When Mn on Ru's site in RuAl (Pm-3m) is calculated with optB86b-vdW on r2SCAN geometries (remark: not checked against measurements), the solution energy of Mn relative to bulk Mn and bulk Ru is 0.41 eV.
We ran RPBE on r2SCAN geometries on silicon at an interstitial site (Si_i) in tetragonal Ta (P42/mnm) (remark: not checked against measurements) and found that its Si defect formation energy (reference: elemental bulk Si) is 1.17 eV.
When interstitial Cu in amorphous La2Hf2O7 (defect charge 0, energetically preferred site of each cell, arithmetic mean over cells) is calculated with PBEsol on r2SCAN geometries (remark: not checked against measurements; a learned potential made the glass; charge or spin leaves the guest in some cells), the formation energy in the Cu-rich limit (bulk Cu reference) is 2.38 eV and the solution energy relative to a free Cu atom is -1.70 eV.
We ran r²SCAN on substitutional sodium on the aluminum site (NaAl) in cubic NiAl intermetallic (Pm-3m) (remark: not checked against measurements) and found that its solution energy of Na relative to bulk Na and bulk Al is 3.07 eV.
When hydrogen trapped by the silicon vacancy in hexagonal VSi2 (vanadium silicide) (P6222) (H with 2 V and 1 Si neighbors, including Si vacancy formation, chemical potentials from gaseous H2 for H and the pure element for Si) is calculated with r2SCAN+rVV10 on rescaled r2SCAN geometries (remark: not checked against measurements), the heat of solution without zero-point correction is 2.21 eV and the energy of dissolution (r2SCAN ZPVE included) is 2.24 eV.
When C trapped at a vacancy of Si in IrSi (Pnma) (C next to 4 Ir, including the vacancy's formation, C taken from CH4 with release of H2, removed Si referred to the pure element) is calculated with r2SCAN+rVV10 on rescaled r2SCAN geometries (remark: not checked against measurements), the heat of solution without zero-point correction is 5.45 eV and the energy of dissolution (r2SCAN ZPVE included) is 4.87 eV.
When one H2O molecule in porous organosilicate glass (SiCOH) with two methyl groups to three Si (modelled as Si27C18O45H54) (at one cell's lowest site, centred 2.37 Å from the nearest atom of the undisturbed glass, closest contact H to O 2.02 Å) is calculated with r2SCAN+rVV10 (remark: not checked against measurements; the glass is a bond-switching model), the ΔE_sol (free gas → dissolved state, negative if exothermic) is -0.48 eV and the zero-point energy (ZPE) contribution to the energy of solution is 0.08 eV.
When interstitial Cl in TiAl3 (I4/mmm) (most stable site, Cl next to 3 Al and 2 Ti, host Al displaced off the lattice sites, Cl taken from Cl2 gas) is calculated with PBEsol on rescaled r2SCAN geometries (remark: not checked against measurements), the heat of solution without zero-point correction is 3.21 eV and the energy of dissolution (r2SCAN ZPVE included) is 3.26 eV.
When interstitial Pb in amorphous SiO2 (charge state q = +2, electron chemical potential at midgap, average over the cells' most stable sites) is calculated with r²SCAN (remark: not checked against measurements; a learned potential made the glass), the formation energy in the Pb-rich limit (bulk Pb reference) is 2.19 eV and the solution energy relative to a free Pb atom is -0.62 eV.
When one Cl2 molecule in SiO2 (amorphous, densified) (most stable site in a single supercell, center 2.75 Å from the nearest unperturbed host atom, shortest guest–host distance d(Cl–O) = 2.80 Å) is calculated with rev-vdW-DF2 on r2SCAN+rVV10 geometries (remark: not checked against measurements; the glass is a bond-switching model; for the intact gas, which may also react with the glass), the ΔE_sol (free gas → dissolved state, negative if exothermic) is 0.03 eV.
When one Xe atom in FSG (SiOF) with 7 at.% F (modeled as Si36F8O68) (most stable site in a single supercell, center 3.01 Å from the nearest unperturbed host atom, shortest guest–host distance d(Xe–F) = 3.14 Å) is calculated with r2SCAN on r2SCAN+rVV10 geometries (remark: not checked against measurements; the glass is a bond-switching model), the ΔE_sol (free gas → dissolved state, negative if exothermic) is 0.07 eV.
When substitutional copper on the tantalum site (CuTa) in trigonal Ta2C (tantalum carbide) (P-3m1) (rich conditions defined by equilibrium with the elemental solids or by vacancy formation energies falling to zero, other intermetallic or compound phases disregarded) is calculated with RPBE on r2SCAN geometries (remark: not checked against measurements), the dissolution energy of Cu from bulk Cu (Ta-rich) is 3.30 eV and the dissolution energy of Cu from bulk Cu (C-rich) is 2.31 eV.
We ran RPBE on r2SCAN geometries on interstitial Ti in amorphous Ti35Al15N50 (inserted into the largest voids, then relaxed, average over sites) (remark: not checked against measurements; a learned potential made the glass; the glass settled further at some sites) and found that its formation energy in the Ti-rich limit (bulk Ti reference) is -0.90 eV.
When interstitial Mo in amorphous Ta2O5 (charge state q = +6, electron chemical potential at midgap, average over the cells' most stable sites) is calculated with r2SCAN+rVV10 on r2SCAN geometries (remark: not checked against measurements; a learned potential made the glass), the formation energy in the Mo-rich limit (bulk Mo reference) is -1.82 eV and the solution energy relative to a free Mo atom is -7.80 eV.
When one Ru interstitial in carbon-doped oxide (SiCOH) with one in four bridges being CH2 (charge state q = -1, electron chemical potential at midgap, average over the cells' most stable sites) is calculated with r²SCAN (remark: not checked against measurements; the glass is a bond-switching model), the formation energy in the Ru-rich limit (bulk Ru reference) is 5.42 eV and the solution energy relative to a free Ru atom is -0.85 eV.
We ran PBE0-D3(BJ) on r2SCAN+rVV10 geometries on one He atom in SiO2 (amorphous, Si:OH = 6:1, model formula Si36O75H6) (most stable site in a single supercell, center 2.98 Å from the nearest unperturbed host atom, shortest guest–host distance d(He–O) = 2.98 Å) (remark: not checked against measurements; the glass is a bond-switching model) and found that its ΔE_sol (free gas → dissolved state, negative if exothermic) is -0.05 eV.
When interstitial In in amorphous SiBCN containing 8% H (charge state q = +3, electron chemical potential at midgap, average over the cells' most stable sites) is calculated with PBEsol on r2SCAN geometries (remark: not checked against measurements; the glass is a bond-switching model; the guest binds to a flaw of the glass in some cells; the glass settled further in some cells), the formation energy in the In-rich limit (bulk In reference) is 2.31 eV and the solution energy relative to a free In atom is -0.41 eV.
We ran PBEsol on r2SCAN geometries on interstitial K in amorphous SrTiO3 (charge state q = +1, electron chemical potential at midgap, average over the cells' most stable sites) (remark: not checked against measurements; a learned potential made the glass) and found that its formation energy in the K-rich limit (bulk K reference) is -1.61 eV and its solution energy relative to a free K atom is -2.54 eV.
When Si-rich a-SiN:H (13% H) containing one added Na atom (defect charge 0, energetically preferred site of each cell, arithmetic mean over cells) is calculated with r²SCAN (remark: not checked against measurements; the glass is a bond-switching model; charge or spin leaves the guest in some cells), the formation energy in the Na-rich limit (bulk Na reference) is -0.23 eV and the solution energy relative to a free Na atom is -1.30 eV.
When Na on Co's site in CoSi2 (Fm-3m) (rich limits set by the pure elements or spontaneous vacancies, ignoring other compounds) is calculated with optB86b-vdW on r2SCAN geometries (remark: not checked against measurements), the dissolution energy of Na from bulk Na (Co-rich) is 4.89 eV and the dissolution energy of Na from bulk Na (Si-rich) is 3.55 eV.
When interstitial Ru in amorphous HfO2 (charge state q = +2, electron chemical potential at midgap, average over the cells' most stable sites) is calculated with PBEsol on r2SCAN geometries (remark: not checked against measurements; a learned potential made the glass), the formation energy in the Ru-rich limit (bulk Ru reference) is 2.75 eV and the solution energy relative to a free Ru atom is -5.02 eV.
When interstitial C in Nb (Im-3m) (most stable site, C next to 6 Nb, C taken from diamond) is calculated with RPBE on rescaled r2SCAN geometries (remark: the same calculation in r2SCAN missed its lab check on heats of solution), the heat of solution without zero-point correction is -0.92 eV.
We ran r2SCAN+rVV10 on rescaled r2SCAN geometries on chlorine trapped by the nickel vacancy in orthorhombic NiSi (nickel silicide) (Pnma) (Cl with 5 Ni and 1 Si neighbors, one Si leaving its site to form the antisite Si_Ni, incl. vacancy formation, μ_Cl from HCl consumed and H2 released, μ_Ni from pure Ni) (remark: not checked against measurements) and found that its heat of solution without zero-point correction is 5.52 eV and its energy of dissolution (r2SCAN ZPVE included) is 5.52 eV.
We ran r²SCAN on interstitial Al in amorphous Sc2O3 (charge state q = +1, electron chemical potential at midgap, average over the cells' most stable sites) (remark: not checked against measurements; a learned potential made the glass; charge or spin leaves the guest in some cells; the glass settled further in some cells) and found that its formation energy in the Al-rich limit (bulk Al reference) is -1.32 eV and its solution energy relative to a free Al atom is -4.90 eV.